First-principles data

Q: What does DFT-r2SCAN give for an O atom (bonded to 2 In and 1 Zn; 3.65 Å from the defect) at an O vacancy (charge 0; the missing O was bonded to 1 In, 1 Ga and 1 Zn; nearest metals Zn at 1.7 Å, In at 1.7 Å, Ga at 2.8 Å, In at 3.1 Å and Ga at 3.3 Å) in low-density amorphous InGaZnO4 (5.24 g/cm³) (remark: not checked against measurements; a learned potential made the glass; with the core hole its sign may differ)?
A: The initial-state O 1s core-level binding energy shift relative to the O average in the defect-free film is 0.20 eV and the initial-state ΔBE(O 1s) vs. the same atom without the defect is 0.01 eV.